crystal  symmetry  case  functional  remark  result
cubic TiN  Fm-3m, no. 225  under [100] uniaxial tensile stress  r2SCAN meta-GGA  past the first instability in r2SCAN  distance between the Ti-N neighbours that the load stretches most (at 10% tensile strain) 2.327 Å; distance between the Ti-N neighbours that the load stretches most (at 12.5% tensile strain) 2.380 Å; distance between the Ti-N neighbours that the load stretches most (at 15% tensile strain) 2.433 Å; distance between the Ti-N neighbours that the load stretches most (at 17.5% tensile strain) 2.486 Å
a-SiO2 with 4.1 OH/nm²  -  reaction O-H* + SiMe3(NEt2) → O-SiMe3* + HNEt2 (first ligand exchange), 1.45 nm² slab cell  RPBE//r2SCAN+rVV10  r2SCAN+rVV10 missed its lab check on barriers; a higher saddle may lie on the way; one patch of a glass that a learned potential made; the reference surface relaxed to a lower form; the saddle covers only a later part of the step  activation barrier (from the start of the path) 0.87 eV; transition-state energy (relative to the separated reactants) 0.73 eV; reverse barrier (from the adsorbed products) 1.07 eV; overall barrier (largest rise from any state to a later one, desorption included) 0.87 eV
bare Ge(100) in the p(2×2) buckled-dimer reconstruction  -  C atom (bonded to H and 2 C) of intact adsorbed acetylacetone (enol), areal coverage of 0.78 per square nanometer  PBEsol ΔSCF on r2SCAN+rVV10 geometries  -  core-level C 1s binding energy (from the vacuum level of the adsorbate-free surface, calibrated to one measured line) 288.59 eV
initially bare a-HfO2 with 5.0 HCl adsorbed per nm²  -  lateral cell area of 1.20 nm²  r2SCAN+rVV10  a rebuilt layer, which a real surface needn't reach; one patch of a glass that a learned potential made  number of broken back bonds in the cell 5
the reaction RuOF4* + B* → RuOF3* + BF* on Ru(0001)  -  -  rev-vdW-DF2  this method missed its lab check; a lower path, on which other bonds change too, may exist  activation barrier from the separately adsorbed reactants 1.01 eV
wurtzite AlN  P6_3mc, no. 186  Al monovacancy next to Al-site Y, net spin moment: 2 μB for charge -1, 1 μB for charge -2, metastable defect configuration for charge -1  r2SCAN meta-GGA  such barriers missed their lab check, and real ones can be far lower  Marcus capture barrier (hole capture at charge -2) 0.58 eV
monoclinic ZrO2  P21/c  N on O's site, charge 0, spin 1/2, on the O site with 3 Zr at a mean 2.09 Å, about C1 symmetry, nucleus: O with 3 Zr at 2.04 to 2.17 Å, 2.79 Å from the atom with the most spin  DD-PBE0 on HSE06 geometries  this charge is never the stable one  isotropic ¹⁷O hyperfine coupling a -11.1 MHz; axial ¹⁷O hyperfine coupling b (A∥ = a + 2b) -5.88 MHz; net spin on the atom (in its Voronoi cell) 0.035 electrons
HfO2 (Pca2₁) doped with Ti at 6.25% of the cation sublattice  -  (111) film, -1% biaxial strain, Hf30Ti2O64 SQS cell, single domain, axis 1 = long axis, axis 3 ∥ P (fluorite reference)  r2SCAN+rVV10  not checked against measurements  elastic constant C11 424 GPa; elastic constant C22 421 GPa; elastic constant C33 406 GPa; elastic constant C23 136 GPa; elastic constant C13 124 GPa; elastic constant C12 166 GPa
monoclinic ZnGaInO4  P2/m, no. 10  native O interstitial, ordered cations, spin moment of 1 μB in the -1 charge state and 0 μB in the -2 charge state  DD-r2SCAN  one charge is never the lowest (negative U); such values missed their lab check  emission width at 0 K (hole capture at charge -2) 0.41 eV
reaction TiCl4* + SiH3* → TiCl3* + SiH3Cl* on Si-terminated TiSi(210) (axes b < c < a)  -  -  harmonic transition-state theory on RPBE//rev-vdW-DF2  -  log10 of the forward rate constant in s⁻¹ (200 °C, per site at unit coverages) 4.5; log10 of the forward rate constant in s⁻¹ (300 °C, per site at unit coverages) 6.0; log10 of the forward rate constant in s⁻¹ (400 °C, per site at unit coverages) 7.0; log10 of the backward rate constant in s⁻¹ (300 °C, per site at unit coverages) 6.1
gas-phase reaction CH3CH2OH + Si(OCH3)(OSiH3)3 → CH3OH + Si(OSiH3)3(OCH2CH3)  -  second reactant: a molecular model of a methoxy group; surface modeled: silica  ωB97X-D3(BJ)  -  reaction entropy at 298 K and 1 bar -20.2 J/(mol K); zero-point contribution to the reaction enthalpy 0.6 kJ/mol
(Zn, Zr)-codoped w-AlN with Zn on 8.33% and Zr on 8.33% of cation sites  -  (0001) film, εxx = εyy = +3%, single SQS cell (Al40Zn4Zr4N48)  r2SCAN+rVV10  -  volume per cation site 22.51 Å³; c/a ratio 1.501; mean internal parameter u 0.3960; mean in-plane stress (positive if tensile) 11.1 GPa
substitutional Al_Zr defect at the (010) 180° domain wall of Pca2_1 ZrO2  -  tetragonal mode preserved across the wall, polar layers in registry, charge state -1, defect at (0, 0, 0) in the nonpolar parent cell, one defect per 54 Å² of wall, wall motion with O remaining inside its cation tetrahedron  LDA on r2SCAN+rVV10 geometries  not checked against measurements  barrier for the same area of wall without the defect 0.174 eV
single Sc-on-Al antisite defect 4.9 Å under the Al3Sc(111) surface with Al/Sc termination  -  -  rev-vdW-DF2  -  height of Sc above the clean surface's top atoms -4.85 Å; displacement of Sc from the lattice site 0.07 Å; distance from Sc to the nearest Al 2.91 Å; distance from Sc to the nearest Sc 2.97 Å; Bader charge of Sc 1.04 e; largest displacement of a host atom 0.19 Å
the aqueous cleavage of the Ga-O bond of Ga(OH)2(H2O)-OIn(OH)2(H2O) (a cluster model of an oxide of In, Ga, Zn or Sn, such as IGZO or ITO) by oxalic acid  -  3 further explicit waters, etchant at 1 mol/L, a path on which the metal first binds the new group  PBE0-D3(BJ)/SMD//B3LYP-D4  this method missed its lab check; includes the metal's uptake of water; the metal may hold too few waters; forms with a further bridge, which can be much lower, were left out  Gibbs energy of the reactant complex relative to the separated reactants (25 °C) -23.1 kJ/mol; Gibbs energy of the first transition state relative to the separated reactants (Ga-O forms, 25 °C) 32.8 kJ/mol; Gibbs energy of the first intermediate relative to the separated reactants (with the bond whole and a new group other than water on the metal, 25 °C) -47.4 kJ/mol; Gibbs energy of the second transition state relative to the separated reactants (2 H transfers, 25 °C) -20.8 kJ/mol; Gibbs energy of the second intermediate relative to the separated reactants (with the bond whole and a new group other than water on the metal, 25 °C) -16.0 kJ/mol; Gibbs energy of the third transition state relative to the separated reactants (Ga-O breaks, 25 °C) -5.8 kJ/mol
CsK2  P63/mmc  r2SCAN structure  LAK  -  product ρλ of resistivity and mean free path (constant mean free path, along a) 38.8 ×10⁻¹⁶ Ω m²; product ρλ of resistivity and mean free path (constant mean free path, along c) 35.4 ×10⁻¹⁶ Ω m²; product ρλ of resistivity and mean free path (constant mean free path, from the conductivity's mean over directions) 37.6 ×10⁻¹⁶ Ω m²